Simulation summary

- amorphous indium gallium oxide with an atomic In:Ga ratio of 3:1, In atom (bonded to 6 O; 3.63 Å from the defect) at an O vacancy (charge 0; the missing O was bonded to 2 In and 2 Ga; nearest metals Ga at 1.5 Å, Ga at 1.7 Å, In at 2.5 Å, In at 2.7 Å and In at 3.6 Å): r2SCAN (remark: such values missed their lab check, which had only other elements; a learned potential made the glass; the sign means little, as η is near 1) quadrupole coupling C_Q of ¹¹⁵In 122 MHz, field-gradient asymmetry η 0.96
- amorphous HfOF2, reaction HfH* + F* + H2(g) → HfH2* + HF(g) at a top Hf atom (originally bonded to 6 F), 1.39 nm² cell: ωB97M-V//r²SCAN+rVV10 (remark: not checked against measurements; one site of one small amorphous model) reaction energy of the ligand's uptake 2.04 eV